Computed values

compound & space group & method & bulk modulus [GPa] \\
\hline
MnRh2Al3 & P4/mmm & MACE-MPA-0 (machine-learned potential) & 137 \\
Cs$_2$Ca$_2$AsSb & P4mm & PET-OMAD-S (machine-learned potential) & 19 \\
CeCl6CsRb2 & R3 & r2SCAN meta-GGA & 14 \\
Th$_4$SiGe$_3$Se$_4$ & C2/m & MACE-MPA-0 (machine-learned potential) & 91 \\
FeGe2 & P42/mnm & DFT (PBEsol) & 131 \\
ScMo$_5$ intermetallic & C2/m & DFT (PBEsol) & 217 \\
Ga$_3$In$_2$As$_4$Sb & R3m & DFT (PBEsol) & 57 \\
TiGeAs & I4mm & HSE06 hybrid DFT & 120 \\
IrNiCuAl intermetallic & F$\bar{4}$3m & N12 & 201 \\
HfPtSi & Pnma & DFT (PBEsol) & 210 \\
HgZnSe$_2$ (mercury zinc selenide) & P$\bar{4}$m2 & Stillinger-Weber (force field) & 58 \\
LaCu$_2$In$_3$ intermetallic & P6/mmm & HSEsol & 82 \\